Calculated properties

compound & space group & case & theory & result \\
\hline
MgTi$_2$Rh$_3$ & P4/mmm & - & r²SCAN & average DOS within approximately ±0.4 eV of the Fermi level 0.740 states/eV per atom \\
Sc$_3$Zr$_5$N$_8$ & R$\bar{3}$m & As substitutional on N (next to 3 Sc and 3 Zr), 1 in 16 & r²SCAN+rVV10 & average DOS within approximately ±0.4 eV of the Fermi level 0.266 states/eV per atom \\
Co5Si3 & P63/mcm & - & HSE & average DOS within approximately ±0.4 eV of the Fermi level 0.189 states/eV per atom; DOS spin polarization near E$_F$ -26.02 %; largest atomic spin magnetic moment 1.629 μB \\
Y2Ir4GaGe3 & P-4m2 & - & GGA-PBEsol & average DOS within approximately ±0.4 eV of the Fermi level 0.518 states/eV per atom \\
Zr$_3$Nb$_2$MoN$_6$ & P$\bar{6}$m2 & O substitutional on N (site 2 of 3), 4.17% O & HSE & average DOS within approximately ±0.4 eV of the Fermi level 0.320 states/eV per atom \\
ZrTaNb$_2$ & P4/mmm & - & GGA-PBEsol & average DOS within approximately ±0.4 eV of the Fermi level 1.470 states/eV per atom \\
Ca2Pt3ZnSi4 & P-4m2 & neutral Zn-on-Si antisite (site 3 of 3), 40-atom cell & GGA-PBEsol & average DOS within approximately ±0.4 eV of the Fermi level 0.384 states/eV per atom \\
IrIn$_6$Se$_2$S & P1 & Te substitutional on Se (5-fold site), 1 in 6 & GGA-PBEsol & average DOS within approximately ±0.4 eV of the Fermi level 0.219 states/eV per atom \\